First-principles data

h-BN, point defect Be$_{B}$, spin-1/2 center in the 0 charge state, approximate point group C2v, lattice fixed to experiment; DD-PBE0 on HSE06 geometries; total spin-up minus spin-down population of the B atoms -0.07 electrons; total spin-up minus spin-down population of the Be atoms -0.01 electrons; total spin-up minus spin-down population of the N atoms 1.08 electrons
4H-SiC in P63mc, B on C's site next to Ge on Si's site, 4H polytype, charge +1, spin 1, on the hexagonal site of Si and the quasi-cubic site of C, about C1 symmetry; DD-PBE0 on HSE06 geometries (remark: the ground state is unsure); total spin-up minus spin-down population of the B atoms 0.50 electrons; total spin-up minus spin-down population of the C atoms 1.17 electrons; total spin-up minus spin-down population of the Ge atoms 0.08 electrons; total spin-up minus spin-down population of the Si atoms 0.25 electrons
zincblende Si$_{0.5}$Ge$_{0.5}$ in F$\bar{4}$3m, no. 216, F$_{i}$-B$_{Si}$ complex, ordered alloy, q = -1, S = 1/2, approximately C_3v symmetry; PBEsol on HSE06 geometries (remark: this charge is never the stable one; probably depends on the cell's size); total spin-up minus spin-down population of the B atoms 0.01 electrons; total spin-up minus spin-down population of the F atoms 0.03 electrons; total spin-up minus spin-down population of the Ge atoms 0.52 electrons; total spin-up minus spin-down population of the Si atoms 0.44 electrons
rocksalt MgO, N$_{O}$-B$_{Mg}$ complex, charge state -1, total spin 1/2, point group approx. Cs; PBEsol on HSE06 geometries (remark: this charge is never the stable one); total spin-up minus spin-down population of the B atoms 0.57 electrons; total spin-up minus spin-down population of the Mg atoms 0.11 electrons; total spin-up minus spin-down population of the N atoms 0.04 electrons; total spin-up minus spin-down population of the O atoms 0.28 electrons
beta-Si$_3$N$_4$, Si$_{N}$-B$_{Si}$ complex, defect charge +1, S = 1/2, N position (3 × Si, d$_{avg}$ = 1.73 Å), ~C1 point symmetry; PBEsol on HSE06 geometries; total spin-up minus spin-down population of the B atoms 0.13 electrons; total spin-up minus spin-down population of the N atoms 0.42 electrons; total spin-up minus spin-down population of the Si atoms 0.44 electrons